- amorphous HfO2 with 6.7 OH/nm², reaction Ru(tmm)(CO)3 → Ru(tmm)(CO)2* + CO (Ru(tmm)(CO)3 = tricarbonyl(trimethylenemethane)ruthenium) at a full inhibitor layer of bis(dimethylamino)dimethylsilane (bound by SiMe2(NMe2)2 + H* → SiC4H12N* + C2H7N; 1.7 per nm²), less one molecule per cell,, lateral cell area: 1.19 nm²: optB88-vdW//r²SCAN+rVV10 (remark: not checked against measurements; one patch of a glass that a learned potential made) E(adsorbed products) − E(separated reactants) -0.19 eV, ΔE, separated reactants → separated products 0.33 eV
- pristine molybdenum (110) substrate, Mo atom (in C10H24MoN3; bonded to 3 N, and to 2 Mo of the surface) of reacted Mo(NtBu)2(NMe2)2 (split into C10H24MoN3 (on Mo) and C2H6N (on Mo)), areal coverage of 0.65 per square nanometer: r²SCAN on r²SCAN+rVV10 geometries (remark: other products may be lower) initial-state Bader charge of Mo (no core hole) 1.20 e, QTAIM charge of Mo in the presence of the core hole, including the hole's charge 0.80 e, Bader electron gain ΔN of the adsorbate in response to core ionization (overestimates the transferred charge) 1.15
- gaseous GaH(NMe2), name: (dimethylamido)hydridogallium: ωB97M-V//ωB97X-D3(BJ) (remark: not checked against measurements) first vertical ionization energy 7.74 eV, IP_ad 6.53 eV, vertical EA 0.83 eV, electron affinity (adiabatic) 1.36 eV, anion VDE 1.70 eV
- bare (0001) face of beta-Si3N4, Cl atom (bonded to Si of the surface) of reacted HCl (split into Cl (on Si) and H (on N)), areal coverage of 0.67 per square nanometer: HSE06 ΔSCF on r²SCAN+rVV10 geometries (remark: not checked against measurements; the surface is metastable, as it has a lower form; other products may be lower) Cl 2p3/2 XPS chemical shift referenced to the Cl atom bonded to H in the free HCl molecule -2.49 eV